Calculated properties

TiN(100) (bare) vs. a-Si3N4 (NH2: 4.3 nm⁻², NH: 4.3 nm⁻²), initial uptake of (1-ethyl-1,4-cyclohexadiene)(ethylbenzene)ruthenium after the inhibitor acetylacetone (enol) (100 Pa; a layer with a one-molecule gap in each cell wherever it stays), precursor at 10 Pa; transition-state theory on optB88-vdW//r²SCAN+rVV10 (no better than guessing on published processes) (remark: r2SCAN+rVV10 missed its lab check on sticking probabilities; first steps on ideal surfaces, not a film's selectivity; one patch of a glass that a learned potential made; the slab has a lower form; this approach missed its lab check on selectivity; uptake on Si3N4 is rough; uptake on TiN(100) is rough); log10 of the uptake rate on TiN(100) over that on Si3N4 (150 °C) 0.3; log10 of the uptake rate on TiN(100) over that on Si3N4 (250 °C) -1.0; log10 of the uptake rate on TiN(100) over that on Si3N4 (350 °C) -1.9